* Mo2S3Te in P3m1, neutral S-on-Mo antisite (next to 3 S and 3 Te), 24-atom cell, from the pure elements: GGA-PBEsol (remark: doubtful: it includes the strain energy of another functional's geometry) formation energy 4.07 eV
* ordered Ga1.5Al0.5O3 in R3, neutral Ga-on-Al antisite, 40-atom cell, from the pure elements: GGA-PBE formation energy 3.04 eV
* rocksalt magnesium monosulfide in Fm-3m, neutral Li at an interstitial site, 32-atom cell, S-rich: MACE-MPA-0 (machine-learned potential) formation energy 0.91 eV
* PtPdSi2 in Pmn2_1, neutral missing Si atom (site 2 of 2), 32-atom cell, from the pure elements: SevenNet-l3i5 (machine-learned potential) formation energy 0.71 eV
* GeSi4C in P3m1, neutral Ge vacancy, 24-atom cell, from the pure elements: GGA-PBE (remark: doubtful: it includes the strain energy of another functional's geometry) formation energy 3.22 eV
* Zr6P2O in C2/m, neutral missing P atom, 27-atom cell, from the pure elements: GGA-PBE (remark: doubtful: it includes the strain energy of another functional's geometry) formation energy 4.48 eV
* Na2ZnTaO4 in P-6m2, neutral Na-on-Zn antisite, 32-atom cell, from the pure elements: r²SCAN formation energy -1.82 eV
* TaRu3 in Pm-3m, neutral missing Ru atom, 32-atom cell, Ru-rich: PET-OMAD-S (machine-learned potential) formation energy 2.37 eV
* InGa3Al2N6 in P3m1, neutral In-on-Ga antisite (site 1 of 3), 36-atom cell, from the pure elements: PET-OMat-S (machine-learned potential) formation energy 1.43 eV
* ordered Zr0.75Hf0.25O2 in Amm2, neutral missing O atom (site 2 of 6), 24-atom cell, from the pure elements: GGA-PBE formation energy 5.85 eV
* molybdenum mononitride (MoN) in P6_3/mmc, neutral missing Mo atom (site 1 of 2), 32-atom cell, Mo-rich: GGA-PBEsol formation energy 1.47 eV
* Hf3TaSi8 in C222, neutral missing Si atom (next to 4 Hf, 9 Si and 1 Ta), 24-atom cell, from the pure elements: LDA (remark: doubtful: it includes the strain energy of another functional's geometry) formation energy 2.62 eV